With r2SCAN+rVV10, we obtain for hexagonal Cs₃NaO (P6₃/mmc, hexagonal) a formation energy of -0.74 eV atom⁻¹.
With r²SCAN, we obtain for HfTe3 (P21/m) a hyperbolic window width ΔE of 0.46 eV, a chroma C* of 9, a lightness L* of 68, an a* (CIE 1976 L*a*b*) of 2, a colour coordinate b* of 9 and a lowest plasma energy E_p over electric-field directions of 0.91 eV.
Calculations on stibnite (diantimony trisulfide) (Pnma, orthorhombic) with r²SCAN yield a high-frequency dielectric constant of 9.95, a wavenumber of the lowest optical phonon at the Γ point of 20 cm-1, a frequency of the highest optical mode at the Γ point (LO–TO splitting included) of 350 cm-1 and a mean wavenumber of the polar vibrational modes of 55 cm-1. In the lab, Sb2S3 (Pnma) shows an electronic permittivity of 9.5 (along c, 320 K, infrared reflectance).
Calculations on cubic Cs₂TlAlF₆ (Fm3̄m, cubic) with r²SCAN yield a low-frequency dielectric constant of 10.1.